formula & space group & case & theory & remark & result \\
\hline
barium lanthanum ruthenium oxide Ba2LaRuO6 & P-1 & at 8 GPa & AM05 & not the ground state & total magnetic moment per atom 0.30 Bohr magnetons per atom \\
orthorhombic SrPbO$_{2}$ & Pmc2$_{1}$, orthorhombic & - & SCAN+rVV10 & - & electron band mass 0.33 mₑ \\
orthorhombic In$_{2}$GaBSb$_{2}$P$_{2}$ & Pmm2, orthorhombic & - & HSE06 & - & density of states within about 0.4 eV of the Fermi energy 0.080 states/eV per atom; ΔH$_{mix}$ relative to In$_{2}$GaBSb$_{4}$ (Pmm2) and In$_{2}$GaBP$_{4}$ (Pmm2) 88.61 meV atom⁻¹ \\
orthorhombic BaMnO$_{2}$ & Cmcm, orthorhombic & on the lattice of BaCuO2 & PBEsol & without LO-TO splitting & maximum zone-center phonon frequency (no LO-TO splitting) 592 cm^-1 \\